DFT results

Task: estimate the rev-vdW-DF2 result for incoming N atom adsorbed on Ru(0001) with 5.9 NH per nm² already on the surface (A = 1.02 nm²).
Answer: shortest N–Ru bond length between adsorbate and surface 1.89 Å

Task: estimate the rev-vdW-DF2 result for Ti(NMe2)4 adsorbed on bare RuAl(110) (adsorbed without dissociation, 1.00/nm²).
Answer: shortest bond from adsorbate N to surface Ru 2.19 Å

Q: What does rev-vdW-DF2 give for SiMe3(NMe2) adsorbed on bare RuO2(110) (adsorbed without dissociation, 0.85/nm²) (remark: at best metastable, as a reacted form is lower in r2SCAN+rVV10)?
A: The shortest bond from adsorbate N to surface Ru is 2.42 Å.